Calculated properties

Q: What does RPBE give for a MgAu2Sn3(1 1 1) slab (space group No. 224)?
A: The barrier to splitting gaseous H2 in RPBE is 1.23 eV, the transition-state energy for splitting H2 in RPBE is 1.23 eV and the energy of H2's fragments side by side in RPBE is 1.08 eV.